DFT results

compound	case	method	distance from Hf to its nearest bonded O neighbour [angstrom]	maximum Hf–O bond length [angstrom]	length of the Hf-N bond to the adsorbed species [angstrom]
hydroxylated monoclinic HfO2(-111), with 2.3 terminal OH and 2.3 bridging OH per nm²	surface Hf atom (bonded to 6 O, and to N of the adsorbate; 1.8 Å below the adsorbate-free surface's top heavy atom) beside intact adsorbed SiH3(NMe2), coverage 0.76 per nm²	r2SCAN+rVV10	2.07	2.29	2.50